Calculated properties

| formula | space group | system | theory | remark | result |
|---|---|---|---|---|---|
| AlGa3Se6 | P1 | - | r2SCAN meta-GGA | - | frequency of the lowest Γ-point optical mode (negative values denote imaginary frequencies) 53.79 cm^-1 |
| CsIrS2 | P63/mmc | - | DFT (PBEsol) | - | frequency of the lowest Γ-point optical mode (negative values denote imaginary frequencies) 40.86 cm^-1; one-third of the trace of the high-frequency dielectric tensor 9.688; directionally averaged long-wavelength refractive index 3.113 |
| ordered Na2S0.5Se0.5 | R-3m | - | DFT (PBEsol) | - | frequency of the lowest Γ-point optical mode (negative values denote imaginary frequencies) 81.91 cm^-1; isotropic average of the lattice thermal conductivity tensor at 300 K 3.128 W/m-K; κL perpendicular to c at 300 K 3.257 W/m-K; κL,c(300 K) 2.869 W/m-K; isotopically pure lattice thermal conductivity κ_pure at 300 K, averaged over x, y and z 3.147 W/m-K |
| Ga3AlSbN3 | Pm | - | r2SCAN meta-GGA | - | frequency of the lowest Γ-point optical mode (negative values denote imaginary frequencies) 86.70 cm^-1 |
| MgCd2ZnSe4 | R3m | - | HSE03 | - | frequency of the lowest Γ-point optical mode (negative values denote imaginary frequencies) 30.57 cm^-1 |
| Cu2SnGeO6 | Pmm2 | - | rVV10 | not the ground state | frequency of the lowest Γ-point optical mode (negative values denote imaginary frequencies) 19.72 cm^-1 |
| ZrTe2 | R-3m | (0001) in-plane biaxial strain of +0.5% | BEEF-vdW | - | frequency of the lowest Γ-point optical mode (negative values denote imaginary frequencies) 93.03 cm^-1 |
| Nb2WAu2 | I4/mmm | - | DFT (PBEsol) | - | frequency of the lowest Γ-point optical mode (negative values denote imaginary frequencies) 105.3 cm^-1; phonon-limited in-plane resistivity ρab at 300 K 38.96 micro-ohm cm; phonon contribution to the c-axis resistivity at 300 K 25.54 micro-ohm cm; electron-phonon coupling constant λ 0.368; conduction-electron mean free path at 300 K 6.323 nm |
| TiS | P63/mmc | [11-20]–[1-100] shear strain: +4.5% | HSE06 hybrid DFT | - | frequency of the lowest Γ-point optical mode (negative values denote imaginary frequencies) 251.7 cm^-1 |
| Ag2CdI4 | P-42m | - | r²SCAN+D3(BJ)-ATM | - | frequency of the lowest Γ-point optical mode (negative values denote imaginary frequencies) 24.13 cm^-1; one-third of the trace of the high-frequency dielectric tensor 4.436; directionally averaged long-wavelength refractive index 2.106; birefringence Δn (ne − no) 0.007 |
| IrNi2GaB | P4/mmm | - | PET-OMat-S (machine-learned potential) | - | frequency of the lowest Γ-point optical mode (negative values denote imaginary frequencies) 33.99 cm^-1 |
| In2Ga2STe3 | P3m1 | - | PET-OMAD-S+D3(BJ) (machine-learned potential) | - | frequency of the lowest Γ-point optical mode (negative values denote imaginary frequencies) 22.49 cm^-1 |